DFT results

DFT-LDA run on Hg2Zn3S4Se (Cm, monoclinic), Cl_S (site 3 of 4), 1 in 20 (remark: doubtful: it includes the strain energy of another functional's geometry) finished: substitution energy = 0.40 eV
r2SCAN meta-GGA run on Ti3IrRh2 (P4/mmm, tetragonal), Nb_Ti (next to 8 Rh and 4 Ti), 1 in 12 finished: substitution energy = 0.77 eV
optB88-vdW run on SnGe2 (Pmm2, orthorhombic), In_Sn (site 2 of 4), 1 in 8 (remark: doubtful: it includes the strain energy of another functional's geometry) finished: substitution energy = 0.11 eV
r²SCAN+SOC run on TaIr (Pmma), Cu substituting for Ta (site 2 of 2), 1 in 12 (remark: doubtful: it includes the strain energy of another functional's geometry) finished: substitution energy = 1.16 eV
r2SCAN meta-GGA run on Sc6SbAs3S2 (P-1), Y substituting for Sc (next to 3 As, 2 S and 1 Sb), 1 in 18 finished: substitution energy = -0.32 eV
r²SCAN+D3(BJ)-ATM run on AgCuGa2Se2Te2 (C2), Sb substituting for Te, 1 in 10 finished: substitution energy = 1.12 eV
HSE06 hybrid DFT run on Fe4IrCoSi2 (P-4m2, tetragonal), Sn_Si, 1 in 8 (remark: doubtful: it includes the strain energy of another functional's geometry) finished: substitution energy = 1.49 eV
r²SCAN+SOC run on Ag6Al (C2/m), Au substituting for Ag (next to 11 Ag and 1 Al), 1 in 24 finished: substitution energy = -0.29 eV
r²SCAN+D3(BJ)-ATM run on MgBeSe2 (Cm, monoclinic), As_Se (next to 1 Be), 1 in 24 (remark: doubtful: it includes the strain energy of another functional's geometry) finished: substitution energy = 2.74 eV
r²SCAN+rVV10 run on SrLu2O4 (Cmcm, orthorhombic), In_Sr, 1 in 4 finished: substitution energy = 4.84 eV
SCAN+rVV10 run on MgB7 (C2/m, monoclinic), Be_Mg (2-fold site), 1 in 8 (remark: doubtful: it includes the strain energy of another functional's geometry) finished: substitution energy = 1.51 eV
DFT (PBEsol) run on Y4Bi3 (I-43d, cubic), Sn_Bi, 1 in 12 finished: substitution energy = 0.01 eV
PET-OMat-S (machine-learned potential) run on V5Pd (C2/m, monoclinic), Cr_V (site 2 of 3), 1 in 20 finished: substitution energy = 0.29 eV
MACE-MPA-0 (machine-learned potential) run on PdCuZnAl (P4mm, tetragonal), Ga_Zn, 1 in 8 finished: substitution energy = 0.02 eV
DFT (PBEsol) run on PdSe2 (Pa-3, cubic), Cr_Pd, 1 in 8 finished: substitution energy = -0.35 eV
HSE06 hybrid DFT run on Sr5Ge3 (I4/mcm, tetragonal), Ga_Ge (8-fold site), 1 in 12 (remark: doubtful: it includes the strain energy of another functional's geometry) finished: substitution energy = 0.99 eV